Compound & Case & Method & Remark & Result \\
\hline
bare W(110) & reaction MoCl5 → MoCl4* + Cl* at a full inhibitor layer of acetone (bound by acetone → C3H5O* + ½ H2; 4.7 per nm²), 1.48 nm² cell, gas at 10 Pa & transition-state theory on r2SCAN+rVV10 & not checked against measurements; a product has no bond to the surface, and might desorb; an unconfirmed saddle; each molecule is taken to wait as the bound ion; the adsorbed precursor is ionized, so this holds only at about one per cell; the inhibitors move aside, over an unknown barrier; the product can fall back, so it assumes a further step that takes 1 s; with estimated vibrations & log10(r$_{net}$ / s⁻¹) per site at 250 °C, competing reactions neglected -2.6; log10(r$_{net}$ / s⁻¹) per site at 400 °C, competing reactions neglected -2.3; log10(r$_{net}$ / s⁻¹) per site at 550 °C, competing reactions neglected -3.7 \\
bare Cu(111) & reaction Mo(PhEt)2 → Mo(PhEt)* + PhEt* (Mo(PhEt)2 = bis(ethylbenzene)molybdenum), 1.48 nm² cell, gas at 10 Pa & transition-state theory on rev-vdW-DF2//r2SCAN+rVV10 & this method missed its lab check on sticking probabilities; a by-product's leaving isn't counted; a structure isn't fully relaxed; crowded by its periodic images; the adsorbed molecule is an ion; the path was followed in a higher electronic state; the product can fall back, so it assumes a further step that takes 1 s; the saddle covers only part of the step & log10(r$_{net}$ / s⁻¹) per site at 150 °C, competing reactions neglected -5.1; log10(r$_{net}$ / s⁻¹) per site at 250 °C, competing reactions neglected -3.2; log10(r$_{net}$ / s⁻¹) per site at 350 °C, competing reactions neglected -4.2; log10(r$_{net}$ / s⁻¹) per site at 450 °C, competing reactions neglected -5.3 \\
amorphous MoO$_3$ with 4.1 OH/nm² (model of the native oxide on Mo) & reaction Ru(EtCp)2 → C14H17Ru* + H* (by C-H scission; Ru(EtCp)2 = bis(ethylcyclopentadienyl)ruthenium) at a full inhibitor layer of bis(dimethylamino)dimethylsilane (bound by SiMe2(NMe2)2 + H* → SiC4H12N* + C2H7N; 2.0 per nm²), lateral cell area 1.46 nm², under 10 Pa of gas & transition-state theory on HSE06-D3(BJ)//r2SCAN+rVV10 & not checked against measurements; a structure isn't fully relaxed; from a constrained structure, not a true saddle; its electronic state is in doubt; one patch of a glass that a learned potential made; the product can fall back, so it assumes a further step that takes 1 s; with estimated vibrations & log10(r$_{net}$ / s⁻¹) per site at 150 °C, competing reactions neglected -17.2; log10(r$_{net}$ / s⁻¹) per site at 250 °C, competing reactions neglected -14.0; log10(r$_{net}$ / s⁻¹) per site at 350 °C, competing reactions neglected -12.2 \\
bare Mo(110) surface & reaction [C4H7O]* + Ru(tmm)(CO)3 → [C4H7O]Ru(tmm)(CO)2* + CO (Ru(tmm)(CO)3 = tricarbonyl(trimethylenemethane)ruthenium) at a full inhibitor layer of butanal (bound by butanal → C4H7O* + ½ H2; 5.9 per nm²), less one molecule per cell,, lateral cell area 1.54 nm², under 10 Pa of gas & transition-state theory on optB88-vdW//r2SCAN+rVV10 & not checked against measurements; from a constrained structure, not a true saddle; the final products' energy is unknown; with estimated vibrations & log10(r$_{net}$ / s⁻¹) per site at 150 °C, competing reactions neglected -27.9; log10(r$_{net}$ / s⁻¹) per site at 250 °C, competing reactions neglected -23.1 \\
amorphous Ta2O5 with 4.7 OH per nm², carrying the product of O-H* + MoO2Br2 → O-MoO2Br* + HBr & reaction MoO2Br* + H2 → MoHO2* + HBr, 1.27 nm² cell, gas at 10 Pa & transition-state theory on r2SCAN+rVV10 & not checked against measurements; one patch of a glass that a learned potential made; the adsorbed and transition states count from slightly different forms of the surface; the precursor's own reaction is doubtful; the slab has a lower form & log10(r$_{net}$ / s⁻¹) per site at 150 °C, competing reactions neglected -14.7; log10(r$_{net}$ / s⁻¹) per site at 250 °C, competing reactions neglected -11.4; log10(r$_{net}$ / s⁻¹) per site at 350 °C, competing reactions neglected -9.2; log10(r$_{net}$ / s⁻¹) per site at 450 °C, competing reactions neglected -7.6 \\
amorphous Al$_2$O$_3$ with 7.2 OH/nm² & reaction WF6 → WF5* + F* at a full inhibitor layer of (dimethylamino)trimethylsilane (bound by SiMe3(NMe2) + H* → SiC3H9* + C2H7N; 2.7 per nm²), lateral cell area 1.11 nm², under 10 Pa of gas & transition-state theory on HSE06-D3(BJ)//r2SCAN+rVV10 & not checked against measurements; one patch of a glass that a learned potential made; the product can fall back, so it assumes a further step that takes 1 s; the slab has a lower form; with estimated vibrations & log10(r$_{net}$ / s⁻¹) per site at 250 °C, competing reactions neglected -22.3; log10(r$_{net}$ / s⁻¹) per site at 400 °C, competing reactions neglected -20.3; log10(r$_{net}$ / s⁻¹) per site at 550 °C, competing reactions neglected -19.0 \\
amorphous SiO$_2$ with 4.1 OH/nm² & reaction [C2H3O2]* + RuCpEt(CO)2 → [C2H3O2]Ru(C5H5)Et(CO)* + CO (RuCpEt(CO)2 = dicarbonyl(cyclopentadienyl)(ethyl)ruthenium) at a full inhibitor layer of acetic acid (bound by AcOH + OH* → C2H3O2* + H2O; 3.4 per nm²), less one molecule per cell,, lateral cell area 1.45 nm², under 10 Pa of gas & transition-state theory on rev-vdW-DF2//r2SCAN+rVV10 & not checked against measurements; an unconfirmed saddle; one patch of a glass that a learned potential made; the slab has a lower form; with estimated vibrations & log10(r$_{net}$ / s⁻¹) per site at 150 °C, competing reactions neglected -22.9; log10(r$_{net}$ / s⁻¹) per site at 250 °C, competing reactions neglected -18.7; log10(r$_{net}$ / s⁻¹) per site at 350 °C, competing reactions neglected -15.9 \\
hydroxylated ($\bar{1}$11) surface of monoclinic ZrO$_2$, with 4.5 bridging OH groups per nm² & reaction Ru(acac)2(CO)2 → Ru(acac)2(CO)* + CO (Ru(acac)2(CO)2 = bis(acetylacetonato)dicarbonylruthenium), lateral cell area 1.33 nm², under 10 Pa of gas & transition-state theory on optB88-vdW//r2SCAN+rVV10 & r2SCAN+rVV10 missed its lab check on sticking probabilities; crowded by its periodic images; includes a rearrangement of the surface; the adsorbed molecule has a nearly broken bond; with estimated vibrations & log10(r$_{net}$ / s⁻¹) per site at 150 °C, competing reactions neglected -17.5; log10(r$_{net}$ / s⁻¹) per site at 250 °C, competing reactions neglected -11.5; log10(r$_{net}$ / s⁻¹) per site at 350 °C, competing reactions neglected -8.5; log10(r$_{net}$ / s⁻¹) per site at 450 °C, competing reactions neglected -7.8 \\
bare Pt(111) & reaction C6H15O3Si* → C6H14O3Si + H* at a full inhibitor layer of trimethoxy(propyl)silane (bound by Si(nPr)(OMe)3 → SiC6H15O3* + ½ H2; 1.8 per nm²), 1.67 nm² cell & transition-state theory on rev-vdW-DF2//r2SCAN+rVV10 & r2SCAN+rVV10 missed its lab check on layers' densities and losses; the loss may only thin the layer & log10(r$_{net}$ / s⁻¹) per site at 150 °C, competing reactions neglected 2.8; log10(r$_{net}$ / s⁻¹) per site at 250 °C, competing reactions neglected 6.3; log10(r$_{net}$ / s⁻¹) per site at 350 °C, competing reactions neglected 8.3; log10(r$_{net}$ / s⁻¹) per site at 450 °C, competing reactions neglected 9.2 \\
Si$_{0.5}$Ge$_{0.5}$(100)-(2×1) with the dangling bond of each dimer atom saturated by one H & reaction Ge-H* + Si3H8 → Ge-SiH2(SiH3)* + SiH4, lateral cell area 1.22 nm², under 10 Pa of gas & transition-state theory on r2SCAN+rVV10 & this method missed its lab check on sticking probabilities; one random arrangement of the alloy; with estimated vibrations & log10(r$_{net}$ / s⁻¹) per site at 150 °C, competing reactions neglected -20.0; log10(r$_{net}$ / s⁻¹) per site at 250 °C, competing reactions neglected -16.3; log10(r$_{net}$ / s⁻¹) per site at 350 °C, competing reactions neglected -13.7; log10(r$_{net}$ / s⁻¹) per site at 450 °C, competing reactions neglected -11.8 \\
bare Ru(0001) surface & reaction C8H20NSi* → CH2* + C7H18NSi* at a full inhibitor layer of (tert-butyl)(dimethylamino)dimethylsilane (bound by SiMe2(tBu)(NMe2) → SiC8H20N* + ½ H2; 1.9 per nm²), 1.57 nm² of surface per supercell & transition-state theory on r2SCAN+rVV10 & this method missed its lab check on layers' densities and losses; faster ways of decomposing weren't searched; other bonds change too; the product can fall back, so it assumes a further step that takes 1 s; the products may lie far above their lowest places; with estimated vibrations & log10(r$_{net}$ / s⁻¹) per site at 150 °C, competing reactions neglected -2.6; log10(r$_{net}$ / s⁻¹) per site at 250 °C, competing reactions neglected -2.2; log10(r$_{net}$ / s⁻¹) per site at 350 °C, competing reactions neglected -1.9; log10(r$_{net}$ / s⁻¹) per site at 450 °C, competing reactions neglected -1.7 \\
amorphous HfO$_2$ with 6.7 OH/nm² & reaction C6H6O3P* + H* → PhPO3H2 at a full inhibitor layer of phenylphosphonic acid (bound by PhPO3H2 + OH* → PC6H5O3* + H* + H2O; 3.3 per nm²), 1.19 nm² of surface per supercell & transition-state theory on rev-vdW-DF2//r2SCAN+rVV10 & r2SCAN+rVV10 missed its lab check on layers' densities and losses; no saddle was found; one patch of a glass that a learned potential made; the loss may only thin the layer; with estimated vibrations & log10(r$_{net}$ / s⁻¹) per site at 150 °C, competing reactions neglected -25.3; log10(r$_{net}$ / s⁻¹) per site at 250 °C, competing reactions neglected -16.9; log10(r$_{net}$ / s⁻¹) per site at 350 °C, competing reactions neglected -11.3; log10(r$_{net}$ / s⁻¹) per site at 450 °C, competing reactions neglected -7.3 \\